Simulation summary

r2SCAN gives an O atom (bonded to 3 Ga; 3.23 Å from the defect) at an O vacancy holding one H (charge +1; as H on metal; the missing O was bonded to 1 In and 2 Ga; nearest metals Ga at 1.9 Å, Ga at 2.1 Å, In at 2.2 Å, Ga at 3.6 Å and Ga at 3.6 Å) in amorphous In-Ga mixed oxide with a molar In-to-Ga ratio of 1:5 (remark: not checked against measurements; a learned potential made the glass; without the cell's charged background, about 0.2 eV higher per unit of positive charge; with the core hole its sign may differ) an O 1s binding energy shift without final-state effects, relative to the O average in the defect-free film of 0.58 eV and an O 1s binding energy shift in the initial-state approximation, relative to the same atom without the defect of 0.17 eV. r2SCAN ΔSCF on r2SCAN+rVV10 geometries gives a surface Ta atom (bonded to 5 N, and to N of the adsorbate; 0.3 Å below the adsorbate-free surface's top heavy atom) beside intact adsorbed NO on clean c-TaN(100) with a distorted structure (adsorption density 0.65 nm⁻²) (remark: its lab check passed, but had no case like this; the thin slab distorts; the surface is metastable, as it has a lower form; the slab is probably too thin, so it may be 0.4 eV off; a bond of the surface opens) a Ta 4f7/2 core-level shift with respect to the substrate line of 0.20 eV, a Ta 4f7/2 core-level shift excluding final-state screening, relative to the same line of the substrate of -0.24 eV and a final-state term of ΔEB(Ta 4f7/2) relative to the substrate peak of 0.44 eV. LAK on r2SCAN geometries gives hexagonal SiC (4H, P6₃mc) containing 7.6×10²⁰ Mg atoms/cm³ in place of 1.56% of the C atoms (q = 0 dopants repeated periodically, hexagonal site bonded to 4 Si, r2SCAN lattice constants of the undoped host, Cₛ site symmetry, spin-orbit omitted) (remark: not checked against measurements; another form is close in energy, and other methods may prefer it; other states lie between the host-like edges) a theoretical doping-induced band gap change between the host-like band edges of 0.170 eV. a collision-limit estimate on PBE0-D3(BJ) gives the gas-phase reaction LaCp2(OEt) → LaCp2 + OEt (remark: not checked against measurements) an upper-limit estimate of log10(k∞ / s⁻¹) at T = 200 °C of -29.8, an upper-limit estimate of log10(k∞ / s⁻¹) at T = 300 °C of -21.2 and an upper-limit estimate of log10(k∞ / s⁻¹) at T = 400 °C of -15.1. PBEsol on HSE06 geometries predicts that the complex formed by O-site F and O-site F (F_O–F_O) in polar orthorhombic HfO2 (space group Pca21) (charge -1, spin 1/2, on the O site with 3 Hf at a mean 2.10 Å and the O site with 4 Hf at a mean 2.18 Å, about C1 symmetry, nucleus: Hf with 6 O at 2.09 to 2.26 Å, 3.19 Å from the atom with the most spin) (remark: hardly checked against measurements for such a metal; this charge is never the stable one; the electron may be partly the host's own; the orbital term is left out, and may be large; the isotropic part lacks core polarization) has a ¹⁷⁷Hf Fermi contact hyperfine interaction of -11.3 MHz and a ¹⁷⁷Hf dipolar HFC A_dip (A∥ = A_iso + 2A_dip) of 6.55 MHz. r2SCAN+rVV10 gives initially bare ZrN(100) with 9.5 × 10¹⁴ N cm⁻² replaced by O (0.84 nm^2 surface supercell) a vacuum level relative to the Fermi level of 3.61 eV and a work function shift with respect to the unmodified surface of 1.33 eV. ωB97M-V//ωB97X-D3(BJ) gives the gas-phase dissociative ionization e⁻ + SbMe2(OiPr) → SbMe(OiPr)⁺ + CH3 + 2 e⁻ (remark: not checked against measurements) a thermochemical reaction threshold ΔE(0 K) of 9.55 eV. r2SCAN with a full core hole gives an O atom (neighbours Zn at 1.92 Å (which has 4 O), In at 2.16 Å (6 O), In at 2.26 Å (5 O), In at 2.28 Å (6 O)) in amorphous In-Zn mixed oxide with a molar In-to-Zn ratio of 1:1 (quenched sample no. 7, free of defects, convolved with a 1 eV broadening function, energies calibrated on the observed peak of ZnO) (remark: such values missed their lab check; a learned potential made the glass) a rising-edge energy at 0.25 Mb in the O K-edge absorption spectrum of 531.70 eV, an O K-edge absorption centroid position in the 528–548 eV window of 538.41 eV, a X-ray absorption peak energy Ep (O K edge, 1st of 3 peaks) of 533.6 eV, a position of the 2nd of 3 oxygen K-edge absorption peaks of 539.9 eV and an oxygen K-edge NEXAFS peak position (3rd peak out of 3) of 544.9 eV. r2SCAN gives a Ga atom (bonded to 4 O at 1.83 to 1.90 Å) (the higher in coupling of 2 such) in amorphous Ga-Zn mixed oxide with a molar Ga-to-Zn ratio of 5:1 (defect-free, melt-quenched sample 3) (remark: such values missed their lab check; a learned potential made the glass) a NQCC C_Q for Ga-71 of 19.1 MHz and a quadrupolar asymmetry of 0.41. r2SCAN gives an O atom (bonded to 3 In and 1 Zn; 2.56 Å from the defect) at an O vacancy holding one H (charge -1; as H on metal; the missing O was bonded to 1 In, 1 Ga and 2 Zn; nearest metals In at 1.6 Å, Ga at 1.6 Å, Zn at 2.5 Å, Ga at 2.9 Å and Zn at 2.9 Å) in amorphous In-Ga-Zn oxide (In:Ga:Zn = 1:1:2) (remark: such values missed their lab check; a learned potential made the glass; metals trap two of the electrons, and in HSE06 such forms are almost never as stable as charge +1; the sign means little, as η is near 1) a ¹⁷O QCC (C_Q) of -1.95 MHz and a quadrupolar asymmetry of 0.97. ωB97M-V/SMD//B3LYP-D4 predicts that the NH3-assisted aqueous hydrolysis of the Si-Si bond of SiHF-Si on a cage edge, in a ten-atom silicon cluster model capped with H mimicking a (100) face (3 additional explicit water molecules, 1 M etchant, associative mechanism) (remark: this method missed its lab check) has a Gibbs free energy of association of the separated reactants into the reactant complex at 25 °C of 23.9 kJ mol⁻¹, a ΔG_TS1 referenced to the separate reactants (Si–O bond making and H transfer, T = 25 °C) of 26.6 kJ mol⁻¹, a ΔG for forming the first intermediate, an adduct, from the separate reactants at 25 °C of 11.0 kJ mol⁻¹, a free energy of intermediate 2, with the bond cleaved and a new group on the centre, relative to the isolated reactants at 25 °C of 16.5 kJ mol⁻¹, a ΔG‡ for H transfer via TS3 measured from the separated reactants at 25 °C of 24.2 kJ mol⁻¹ and a relative Gibbs energy of the post-reaction complex (25 °C, separated reactants as zero) of -65.2 kJ mol⁻¹. PBE0-D3(BJ)//ωB97X-D3(BJ) gives gaseous NbCl4(OiPr) (name: tetrachloro(isopropoxo)niobium) (remark: not checked against measurements; the ion is at best metastable) an adiabatic IP of 9.37 eV. r2SCAN on HSE06 geometries predicts that the complex formed by Ga-site Mg and Ga-site Be (Mg_Ga–Be_Ga) in monoclinic Ga2O3 (charge -1, spin 1/2, on the Ga site with 4 O at a mean 1.84 Å and the Ga site with 6 O at a mean 2.00 Å, about C1 symmetry, nucleus: O with 1 Be at 1.66 Å and 2 Ga at 1.93 Å, 2.63 Å from the atom with the most spin) has a nuclear quadrupole coupling constant of ¹⁷O of 4.27 MHz and an integrated spin magnetization in the atom's Voronoi volume of 0.066 electrons. PBEsol gives the band of the rock of CH3 bonded to N (the 2nd highest in wavenumber of 3 such; one mode per cell) at the reacting site before the step NMe2* → NMe* + CH3* (earlier: NMe2 is adsorbed alone) on pristine Ru(0001) slab (supercell cross-section 1.0 nm²) (remark: not checked against measurements) an IR intensity per cell with the field normal to the surface of 0.0 km/mol. HSE06 predicts that a-Al2O3/a-In3GaZn2O8 interface with a nearby oxygen vacancy (a-Al2O3 side of interface 1, d = 5.2 Å) (remark: one site in one model; one charge is only metastable; the defect moves or rebonds away from this site; a lower state of another sort isn't counted; a lower structure may be missing; this method missed its lab check) has an E(+2/+1) − EV, with EV of amorphous In3GaZn2O8 of 4.32 eV and an E(+2/0) − EV, with EV of amorphous In3GaZn2O8 of 3.74 eV. r2SCAN predicts that W (space group Pm-3n) (A15 structure, (001)[110] shear, all other stress components relaxed) has a shear modulus G at small strain of 108 GPa. PBEsol gives Si self-diffusion in bulk diamond-cubic Si (in the 0 charge state) (remark: not checked against measurements; not relaxed in its magnetic state) a Q (formation + migration) of 3.58 eV. PBEsol ΔSCF on r2SCAN+rVV10 geometries predicts that a C atom (bonded to H and 2 O) of intact adsorbed HCOOH on GaAs(110) (clean surface) (adsorption density 0.74 nm⁻²) (remark: not checked against measurements; less sure, as electrons probably drifted into a level that the hole pulls down) has a C 1s XPS peak shift on the binding-energy scale (zero at C bonded to H and 2 O in gas-phase HCOOH) of -2.42 eV. HSE06 gives interstitial Ir (Ir_i) in beta-Si3N4 (space group P63/m) (charge +1, spin 1, about S6 symmetry, nucleus: Si with 4 N at 1.72 to 1.76 Å, 3.47 Å from the atom with the most spin, mean of 6 alike) an integrated spin magnetization in the atom's Voronoi volume of 0.002 electrons and an atomic d spin population ρd (PAW sphere) of 0.001 electrons. transition-state theory on HSE06-D3(BJ)//r2SCAN+rVV10 predicts that the reaction Mg-O-H* + Ti(OMe)4 → Mg-O-Ti(OMe)3* + MeOH (next cycle's ligand exchange; following O-H* + MgCp2 → O-Mg(C5H5)* + CpH and then O-Mg(C5H5)* + H2O → O-Mg(OH)* + CpH; the grafted Mg is bonded to two O and one OH of the surface) on (101) face of α-cristobalite (SiO2) bearing 4.9 single silanols (≡Si–OH) per square nanometre (slab area 1.63 nm² per cell) (remark: r2SCAN+rVV10 missed its lab check on barriers; the products lie above the transition state; the starting surface has a lower form) has a log10 k for the surface reaction of the adsorbed reactant (k in s⁻¹, 100 °C) of 2.7, a log10 k for the surface reaction of the adsorbed reactant (k in s⁻¹, 200 °C) of 4.8, a log10 k for the surface reaction of the adsorbed reactant (k in s⁻¹, 300 °C) of 6.1 and a log10 k for the surface reaction of the adsorbed reactant (k in s⁻¹, 400 °C) of 7.1. r2SCAN-D4/SMD//B3LYP-D4 gives the aqueous cleavage of the Si-Si bond of SiH(SiH3)2-SiH3 (a cluster model of silicon) by HF2⁻ (4 further explicit waters, etchant at 1 mol/L, an alternative to the lowest path found, associative path) (remark: this method missed its lab check; rough, as a constrained structure stands in for a saddle) an activation free energy at 25 °C (largest rise from the reactants or any earlier minimum) of 125.3 kJ mol⁻¹. r2SCAN gives polar orthorhombic Hf0.5Zr0.5O2 (space group Pca2_1) with 6.25% of the cations replaced by Al and 3.12% of the anions replaced by F (fully relaxed, one Hf15Zr15Al2O62F2 SQS, uniform switching through the tetragonal P4_2/nmc structure) (remark: the same calculation in r2SCAN+rVV10 missed its lab check; the tetragonal structure is distorted; real films switch at far lower fields) an intrinsic coercive field from the maximum slope of the switching path, forward of 10.3 MV/cm and a backward intrinsic coercive field (maximum-slope estimate from the switching path) of 10.1 MV/cm. RPBE gives a lone Fe adatom at a square-microfaceted A step on Os(0001) (remark: the same calculation in r2SCAN+rVV10 missed its lab check on metal adatoms) a ΔE_ads at the bottom of the step, from the free atom (negative for exothermic adsorption) of -4.842 eV. r2SCAN on HSE06 geometries gives Hf on Al's site next to interstitial H in θ-Al2O3 (space group C2/m) (charge +1, spin 1/2, on the Al site with 6 O at a mean 1.93 Å, about Cs symmetry, nucleus: O with 4 Al at 1.79 to 2.00 Å, 2.48 Å from the atom with the most spin, mean of 2 alike) (remark: this charge is never the stable one; in a test radical the isotropic part was over 25% off the all-electron value) a ¹⁷O hyperfine coupling (Axx + Ayy + Azz)/3 of -11.7 MHz and an axial component of the ¹⁷O hyperfine tensor, (A∥ − A_iso)/2 of -1.65 MHz. transition-state theory with Eckart tunneling on PW6B95-D3(BJ)//ωB97X-D3(BJ) gives the gas-phase abstraction Ti(N(CH3)2)2Cl2 + OH → Ti(CH3NCH2)(N(CH3)2)Cl2 + H2O (remark: not checked against measurements; in ωB97M-V at 300 °C it's limited by collisions, so only an upper bound; overstated, as the saddle lies below the reactants) a log10 of the high-pressure-limit rate constant (cm³ molecule⁻¹ s⁻¹) at 100 °C of -9.3, a log10 of the high-pressure-limit rate constant (cm³ molecule⁻¹ s⁻¹) at 200 °C of -9.2, a log10 of the high-pressure-limit rate constant (cm³ molecule⁻¹ s⁻¹) at 300 °C of -9.2 and a log10 of the high-pressure-limit rate constant (cm³ molecule⁻¹ s⁻¹) at 400 °C of -9.1. HSE06 predicts that interstitial Rh (Rh_i) in 4H-SiC (4H polytype, charge +1, spin 1, about C3v symmetry, nucleus: C with 4 Si at 1.87 to 1.99 Å and 1 Rh at 2.32 Å, 2.32 Å from the atom with the most spin, mean of 3 alike) (remark: the ground state is unsure) has an isotropic ¹³C hyperfine coupling constant of 28.4 MHz, an axial component b of the carbon-13 hyperfine tensor (A∥ = a + 2b) of 4.70 MHz, an integrated spin magnetization in the atom's Voronoi volume of 0.089 electrons, a s-projected spin magnetization within the atom's PAW sphere of 0.009 electrons and a PAW-sphere p spin population of the atom of 0.041 electrons. LC-ωPBE-D3(BJ)/SMD//B3LYP-D4 gives the aqueous cleavage of the W-O bond of WO2(OH)-OWO2OH (a cluster model of WO3) by F⁻ (3 further explicit waters, etchant at 1 mol/L, a path on which the metal first binds the new group) (remark: this method missed its lab check; rough, as its top isn't a saddle; the metal has fewer neighbors than in many solids, so may react far more easily than its film; the metal may hold too few waters; ωB97M-V's barriers on metals are below measured ones; forms with a further bridge, which can be much lower, were left out) an activation free energy at 25 °C (largest rise from the reactants or any earlier minimum) of 33.4 kJ mol⁻¹ and a log10 of the per-bond transition state theory rate in s⁻¹ at 25 °C in 1 M etchant of 6.9. RPBE on r2SCAN geometries predicts that Li diffusion by exchange with a vacancy in Mo3Si (space group Pm-3n) (Mo-site species + V_Mo pair, chemical-potential range cut off by elemental precipitation or spontaneous vacancies, stability against other compounds not imposed) (remark: the same calculation in r2SCAN missed its lab check; diffusion in real samples may be far faster) has a Q with thermal equilibrium vacancies (Mo-rich limit) of 4.09 eV and a Q with thermal equilibrium vacancies (Si-rich limit) of 3.68 eV. r2SCAN gives an O atom (bonded to 2 In and 1 Zn; 2.85 Å from the defect) at interstitial H (charge +1; as a hydroxyl; nearest metals Zn at 2.3 Å, In at 2.6 Å, In at 2.7 Å, In at 2.7 Å and In at 2.8 Å) in amorphous In-Zn oxide (In:Zn = 2:1) (remark: such values missed their lab check; a learned potential made the glass; the structure isn't a minimum in HSE06) a ¹⁷O QCC (C_Q) of 4.65 MHz and a quadrupolar asymmetry of 0.33. PBEsol on rescaled r2SCAN geometries predicts that an unsupported Ø 1 nm nanowire with [0001] axial orientation, made of TaSi2 (space group P6222) (36 atoms per unit cell, composition Ta12Si24) (remark: partly reconstructed from the ideal cut) has a Fermi-level DOS per atom of 0.285 states/(eV atom). HSE06 gives a Ge atom (bonded to 2 Si at 2.41 to 2.57 Å and 2 Ge at 2.44 Å; 4.2 Å from the defect's centre; 0.6 Å into the Ge from the interface) at interstitial H (charge -1; 1.9 Å into the Si from the interface) in a stack of pseudomorphic Ge on Si(001) (remark: one small model of the interface) an IAO-derived net atomic charge q(Ge) in the ground state of -0.14 e. LAK on r2SCAN geometries predicts that an O atom (neighbours Ga at 1.90 Å (which has 5 O), In at 2.17 Å (6 O), In at 2.23 Å (4 O), In at 2.41 Å (5 O); 2.73 Å from the defect) at interstitial H (charge -1; as H on metal; nearest metals Zn at 1.7 Å, In at 1.8 Å, Zn at 2.8 Å, Ga at 3.1 Å and In at 3.2 Å) in amorphous indium gallium zinc oxide with an atomic ratio of In:Ga:Zn = 3:1:1 (remark: such values missed their lab check; a learned potential made the glass; usually not the lowest form at this charge) has a ¹⁷O QCC (C_Q) of 2.90 MHz and a quadrupolar asymmetry of 0.79.